rhombohedral GaTe in #160, 2D slab, 4 layers by r2SCAN+D3(BJ) (remark: doubtful) => IP 4.84 eV [measured: GaTe (C2/m): ionisation energy 4.95 eV]
trigonal AlInPAs (11-20) in #156, 6.1 Å film by HSE06@PBE => IP 5.74 eV
monoclinic Pb3Se2Te (010) in #15, 13.2 Å film by DFT-r2SCAN => IP 4.87 eV
rhombohedral TiNiCl6 in #146, 2D slab, 1 layer by DFT-PBEsol => IP 6.88 eV
orthorhombic Al2CrMnO4Cl4 in #42, 2D slab, 2 layers by vdW-DF-cx (remark: doubtful) => IP 6.12 eV
monoclinic BiSbTe3 in #10, 2D slab, 1 layer by DFT-HSE06 => IP 5.37 eV
MoWS2O2, 2D slab by DFT-PBEsol => IP 5.55 eV
trigonal Cd2SSe (11-20) in #156, 4.3 Å film by DFT-PBEsol => IP 6.03 eV
Li3SbO4 in I4/mmm, (100) surface, 10.4 Å film by HSE06@PBE => IP 7.15 eV
orthorhombic RuSeTe (100) in #31, 7.9 Å film by DFT-HSE06 (remark: doubtful: the step to a band edge, which was taken from another method's bands, may not hold here) => IP 5.30 eV
cubic RbBr (110) in #221, 5.6 Å film by RPBE => IP 5.17 eV
InGaAlSb3 in P3m1, (11-20) surface, 6.6 Å film by DFT-HSE06 => IP 5.10 eV